DFT results

Crystal	Case	Functional	Remark	Result
clean (100) surface of TiN	reaction Y(MeCp)3 → Y(MeCp)2* + MeCp* (Y(MeCp)3 = tris(methylcyclopentadienyl)yttrium) at a full inhibitor layer of aniline (bound by aniline → C6H6N* + ½ H2; 4.5 per nm²), 1.78 nm² cell, gas at 10 Pa	transition-state theory on optB88-vdW//r²SCAN+rVV10	not checked against measurements; a surface atom is drawn up, over an unknown barrier; from a constrained structure, not a true saddle; its electronic state is in doubt; the final products' energy is unknown; with estimated vibrations	log10 of the site-normalised net rate (s⁻¹) at 150 °C, parallel reactions not considered -57.9; log10 of the site-normalised net rate (s⁻¹) at 250 °C, parallel reactions not considered -47.3; log10 of the site-normalised net rate (s⁻¹) at 350 °C, parallel reactions not considered -40.1
a-SiO2 (4.1 OH/nm²)	tetrakis(dimethylamido)molybdenum adsorbed on a full inhibitor layer of bis(dimethylamino)dimethylsilane (bound by SiMe2(NMe2)2 + H* → SiC4H12N* + C2H7N; 2.1 per nm²), 1.45 nm² cell	transition-state theory on r²SCAN+rVV10	not checked against measurements; one patch of a glass that a learned potential made; the slab has a lower form; with estimated vibrations	log10 of the rate coefficient for molecular desorption in s⁻¹ at 150 °C 12.2
bare Ru(0001)	reaction [C5H8N]* + Hf(NMe2)4 → NMe2* + [C5H8N]Hf(NMe2)3* (Hf(NMe2)4 = tetrakis(dimethylamido)hafnium) at a full inhibitor layer of pentanenitrile (bound by BuCN → C5H8N* + ½ H2; 2.5 per nm²), 1.57 nm² cell	r²SCAN+rVV10	not checked against measurements; a structure isn't fully relaxed; from a constrained structure, not a true saddle	apparent barrier (transition state vs. separated reactants) 1.17 eV; ΔE‡ (from the adsorbed state) 2.04 eV
bare W(110)	reaction Zr(NMe2)4 → C8H23N4Zr* + H* (by C-H scission; Zr(NMe2)4 = tetrakis(dimethylamido)zirconium) at a full inhibitor layer of aniline (bound by aniline → C6H6N* + ½ H2; 2.7 per nm²), less one molecule per cell,, 1.48 nm² cell, gas at 10 Pa	transition-state theory on r²SCAN+rVV10	not checked against measurements; its electronic state is in doubt; with estimated vibrations	Arrhenius activation energy of the reaction from the adsorbed state at 250 °C 0.43 eV; log10 A (s⁻¹), reaction from the adsorbed state, 250 °C 8.0; log10 k_fwd (k_fwd in s⁻¹, adsorbed reactant) at 250 °C 3.9
amorphous HfO2 with 6.7 OH·nm⁻² following the surface reaction O-H* + Ru(dmpd)2 → O-Ru(dmpd)* + Hdmpd	reaction Ru(dmpd)* + H2 → RuH(dmpd)* + H* (with that H on an atom that held the fragment), 1.19 nm² cell	HSE06-D3(BJ)//r²SCAN+rVV10	not checked against measurements; one patch of a glass that a learned potential made; the precursor's own reaction is doubtful; the product is barely a minimum	reaction energy with the products still adsorbed, referenced to the separated reactants 0.45 eV
Cu (100), bare	reaction Ru(EtCp)2 → C14H17Ru* + H* (by C-H scission; Ru(EtCp)2 = bis(ethylcyclopentadienyl)ruthenium) at a full inhibitor layer of aniline (bound by aniline → C6H6N* + ½ H2; 3.9 per nm²), 1.01 nm² cell, gas at 10 Pa	transition-state theory on rev-vdW-DF2//r²SCAN+rVV10	not checked against measurements; crowded by its periodic images; with estimated vibrations	Arrhenius activation energy of the reaction from the adsorbed state at 250 °C 2.75 eV; log10 k_fwd (k_fwd in s⁻¹, adsorbed reactant) at 250 °C -12.8